Compound, Space group, System, Functional, Result, experimental value
WAl₄, "Cm, no. 8", uniaxially strained by +0.5% along [001], r2SCAN, a-axis length 5.237 Å; cell parameter along the b axis 17.66 Å; c-axis lattice parameter 5.225 Å; D_calc 6.106 g/cc; avg. NN distance r_NN 2.609 Å; shortest Al–neighbor distance in the first coordination shell 2.540 Å, unstrained WAl4 (Cm): density 6.04 g/cm³ (X-ray)
L12 Au₃Ag, "Pm3̄m, no. 221", -, PET-OMAD-S (machine-learned potential), G_H 28.39 GPa; polycrystalline Young's modulus (Hill) 79.97 GPa; elastic stiffness c11 172.5 GPa; elastic stiffness c12 131.6 GPa; elastic stiffness c44 35.36 GPa; polycrystalline Poisson's ratio ν (Hill average) 0.408, -